Simulation summary

4H-silicon carbide, (Mg(Si) + B(C)) complex, on the hexagonal site of C and the hexagonal site of Si, net spin 0 μB at charge +3 and 1 μB at charge +2, in a metastable form at charge +2 | HSE (remark: it has rearranged away from the named sites; the same atoms are lower as another defect; one charge is never the lowest (negative U); such barriers missed their lab check, and real ones can be far lower) | activation barrier for capture of an electron at charge +3, Marcus model 0.90 eV | classical barrier to hole trapping by the defect in charge state +2, from configuration-coordinate curves 0.36 eV | Marcus activation energy for hole capture by the defect in charge state +2 0.34 eV
m-hafnia, (La(Hf) + C(O)) complex, on the O site with 4 Hf neighbours at a mean 2.20 Å, net spin 0 μB at charge -1 and 1 μB at charge -2, in a metastable form at charge -2 | HISS (remark: a lower electronic state was found; other motions may carry the capture; the host also self-traps holes; from an extrapolated curve; such barriers missed their lab check, and real ones can be far lower) | Marcus activation energy for hole capture by the defect in charge state -2 0.37 eV